{"compound": "AsMg₂PS₆", "space_group": "No. 146", "method": "HSE06+D3(BJ)", "formation enthalpy [eV per atom]": -0.89}